Computed values

Formula  Space group  Functional  Remark  Polycrystalline shear wave velocity [km/s]  Elastic-constant Debye temperature T$_{D}$ [K]
BeZn$_{3}$SeTe$_{2}$S  Pmm2  PET-MAD-S 1.6+D3(BJ) (machine-learned potential)  -  2.486  290.7
Hg$_{3}$Ag  Cmmm  DFT-PBEsol  -  0.774  95.08
SrZnAs  C2/m  DFT-PBEsol  -  2.219  253.5
SrGeO$_{2}$  Pmmn  DFT-PBEsol  -  1.829  229.5
CoNiB$_{2}$  Amm2  DFT-PBEsol  -  4.303  724.7
FrRuCl$_{2}$F$_{4}$  P$\bar{1}$  DFT (r2SCAN)  not the ground state  1.141  134.3
TlTeS  P1  rev-vdW-DF2  -  1.301  137.4
CuAl3Ga2O8  Imm2  DFT-PBEsol  -  3.951  618.1
KNaAu$_{2}$S$_{2}$  Amm2  hybrid DFT (HSE06)  -  0.916  101.9
ScGaAlN$_{3}$  Imm2  DFT (LDA)  -  5.184  809.2
Li2InCl3  Immm  DFT-PBEsol  -  2.026  242.6
Cd$_{2}$Si$_{2}$PSb$_{2}$As  C2  DFT-PBEsol  -  2.346  264.0
ScTiRh$_{4}$Ge$_{4}$  Cmmm  PET-OMAD-S (machine-learned potential)  -  2.185  292.0
LiVO$_{3}$  Cm  DFT-PBEsol  -  2.253  305.4
SrCa$_{3}$N$_{2}$F$_{2}$  R$\bar{3}$m  PET-MAD-S 1.6 (machine-learned potential)  -  3.659  474.4
ZnInGaZrN$_{4}$  Pm  DFT-PBEsol  -  2.925  411.2